Ba5Cu7K7O12 (#12) | r2SCAN+U | theoretical density 4.34 g/cm^3 | energy above the convex hull of competing phases 0 meV per atom
Cu3In6SiTe13Tl (#1) | r2SCAN+rVV10 | theoretical density 5.85 g/cm^3 | cohesive energy E_c 3.15 eV/atom
TiNbMoSb2Te5 (Cm) | r2SCAN+rVV10 | bulk elastic modulus 98 GPa
B2HfOsReTa2 (#38) | DFT-r2SCAN | theoretical density 16.63 g/cm^3 | cohesive energy E_c 7.90 eV/atom | density of states at the Fermi level 0.242 per eV per atom
ordered CaGdTiTa0.75Nb0.25O7 (#10) | r2SCAN with the gap of HSE06, with independent particles | extinction coefficient k of the film at 193 nm 1.09 | film n at 193 nm 2.15
BeRuSi (#43) | DFT-r2SCAN | volume per atom 11.1 Å3/atom
cubic PSn | G0W0@r2SCAN | G0W0 quasiparticle lifetime of electrons 2 eV above the Fermi level 13.5 fs | electron inelastic mean free path λ at 2 eV in the G0W0 approximation 14.7 nm | electron inelastic mean free path λ at 5 eV in the G0W0 approximation 2.9 nm | τ_h at 2 eV (G₀W₀) 12.5 fs | hole IMFP at 2 eV (G0W0) 12.3 nm
BaP2Se6Zn (#149) | DFT-HSE06 | wavenumber of the most intense Raman band calculated with HSE06 219 cm⁻¹ | dS/dΩ of the strongest Raman line with ω > 50 cm⁻¹ (HSE06) 3048.8 10⁻⁹ per cm and steradian | sum of HSE06 scattering efficiencies of all Raman peaks above 50 cm⁻¹ excluding longitudinal optical phonons 6673.4 10⁻⁹ per cm and steradian | integrated intensity of the strongest Raman mode normalized to the total spectral area, calculated with HSE06 46 % | highest Γ-point phonon frequency without LO–TO splitting (HSE06) 471 cm⁻¹
CsGe2Si2Te4Ti4 (#35), spin-orbit: if heavy | the Boltzmann equation for a metal (r2SCAN, scaled by Ziman's formula, with PBEsol's spin-orbit correction) | phonon-limited resistivity at 77 K from the Ziman formula (r2SCAN, including any spin-orbit correction) 3.23 uOhm cm
Pb7Bi4Se13 (C2/m) | AMSET without the carriers' screening of phonons (r2SCAN's bands fitted to HSE06's, with spin-orbit coupling) | AMSET-calculated mobility at 600 K for an electron concentration of 10¹⁹ cm⁻³ 64 cm²/(V s)
BaO6Te2 (#63) | r2SCAN+rVV10 | volume per atom 14.4 Å3/atom
LiMoO2 (#2), temperature: 300 | DFT-r2SCAN | lattice thermal conductivity along the most conductive direction at room temperature (BTE, r2SCAN) 11.99 W/mK | isotopically pure average lattice thermal conductivity at room temperature (r2SCAN, BTE) 8.76 W/mK | 4-phonon to total scattering rate ratio for heat-carrying modes (phonon BTE, r2SCAN, 300 K) 12.9 % | phonon MFP at 50% of cumulative κ_L at room temperature from the Boltzmann transport equation with r2SCAN 30.4 nm | κ_L along a at room temperature (BTE, r2SCAN) 11.99 W/mK | lattice thermal conductivity along the b axis at room temperature (BTE, r2SCAN) 10.35 W/mK